Calculated properties

Within DFT-PBE, monoclinic Sn2SSeTe2 (C2/m) is found to have a density of states N(E) averaged over approximately EF ± 0.4 eV of 0.316 states/eV per atom.
orthorhombic Mo3WSi8 (Immm) (+1.5% (010) biaxial strain, out-of-plane dimension fixed) was studied in DFT-r2SCAN, where its mean NN distance equals 2.587 Å, its minimum first-shell distance around Si equals 2.567 Å and its distance from silicon to the furthest atom in its first coordination sphere equals 2.665 Å.
Within DFT-r2SCAN, orthorhombic Fe4Co3Ni (Cmmm) (uniaxially strained by -1.5% along [010]) is found to have a density of states N(E) averaged over approximately EF ± 0.2 eV of 0.744 states/eV per atom, a spin polarization P close to the Fermi level of -64.60 % and a maximum site-projected spin moment of 3.050 μB.
Within PET-OMat-S+D3(BJ) (machine-learned potential), orthorhombic K2NiAs2 (Cmcm) (biaxial ε∥ = -2.4%, (100) plane) is found to have an E_strained − E_unstrained of 6.008 meV atom⁻¹ and a mean biaxial stress (tension positive) of -1.648 GPa.